DFT results

Crystal & Space group & Case & Theory & Result \\
\hline
Pt$_{4}$CoAl$_{5}$ & P4/mmm & - & r²SCAN & average DOS within approximately ±0.2 eV of the Fermi level 0.307 states/eV per atom; spin polarization near E$_{F}$ 4.64 %; maximum local spin moment 1.096 μB \\
Gd2MoO6 & I-42m & at 16 GPa & mBEEF & magnetic moment 1.56 Bohr magnetons per atom \\
LaBiO$_{3}$ & C2/m & - & HSE & V/N 18.3 Å³/atom \\
VMnCoGe & P4mm & - & GGA-PBEsol & V/N 11.5 Å³/atom \\